DFT results

Within r2SCAN meta-GGA, Sc16Pt7Ge8 (P1) is found to have a G of 41 GPa and a modulus of elasticity of 108 GPa.
Within r2SCAN+rVV10, Ga<sub>14</sub>InSb<sub>3</sub>As<sub>12</sub> (I-4, #82) is found to have a G of 43 GPa and a modulus of elasticity of 107 GPa.
Within r2SCAN meta-GGA, Al<sub>4</sub>Be<sub>15</sub>O<sub>21</sub> (P31m, #157) is found to have a G of 156 GPa and a modulus of elasticity of 377 GPa.
Within r2SCAN meta-GGA, Mn<sub>2</sub>LiSi<sub>2</sub>Te<sub>6</sub> (P-31c, #163) is found to have a G of 19 GPa and a modulus of elasticity of 49 GPa.
Within r2SCAN meta-GGA, SnIn<sub>2</sub>ZnN<sub>4</sub> (Pmn2<sub>1</sub>, #31) is found to have a G of 62 GPa and a modulus of elasticity of 163 GPa.
B20-type MnGe was studied in r2SCAN meta-GGA, where its G equals 57 GPa and its modulus of elasticity equals 138 GPa.
3C-SiC (F-43m, #216) was studied in r2SCAN meta-GGA, where its G equals 203 GPa and its modulus of elasticity equals 470 GPa. In experiments on it, the shear modulus is 168.3 GPa (β, cubic) and the Young's modulus is 420 GPa (β).
CdSiO<sub>3</sub> (P-1, #2) was studied in r2SCAN meta-GGA, where its G equals 42 GPa and its modulus of elasticity equals 113 GPa.
Within r2SCAN meta-GGA, Zr13Pd10Cu3Sn13 (P1) is found to have a G of 60 GPa and a modulus of elasticity of 156 GPa.
andalusite (Al<sub>2</sub>SiO<sub>5</sub>) was studied in r2SCAN meta-GGA, where its G equals 98 GPa and its modulus of elasticity equals 243 GPa. When it is measured, the shear modulus is 99.01 GPa (andalusite, single crystal, 298 K, Hill average from single-crystal elastic constants, Brillouin scattering). When Al2SiO5 (sillimanite, Pnma) is measured, the Young's modulus is 235.9 GPa.
Within r2SCAN+rVV10, Ac2AgS (Cmcm) is found to have a G of 25 GPa and a modulus of elasticity of 66 GPa.
Bi<sub>4</sub>CaO<sub>9</sub> (P2/c, #13) was studied in r2SCAN+rVV10, where its G equals 43 GPa and its modulus of elasticity equals 109 GPa.
Lu<sub>48</sub>Er<sub>15</sub>Si (P-6m2, #187) was studied in DFT (PBEsol), where its G equals 33 GPa and its modulus of elasticity equals 81 GPa.
AlGaZnGeP<sub>4</sub> (I-4, #82) was studied in r2SCAN+rVV10, where its G equals 55 GPa and its modulus of elasticity equals 136 GPa.
Within r2SCAN+U, MoAlO<sub>5</sub> (C2/c, #15) is found to have a G of 36 GPa and a modulus of elasticity of 86 GPa.
SnRb<sub>2</sub>Br<sub>4</sub> (Cmmm, #65) was studied in r2SCAN+rVV10, where its G equals 6 GPa and its modulus of elasticity equals 15 GPa.